Computed values

HFeSe2 (Pnnm), ε_biaxial = +0.8%, strain plane (001) in the ordered-cell basis
functional: GGA-PBEsol
maximum site-projected spin moment: 0.732 μ_B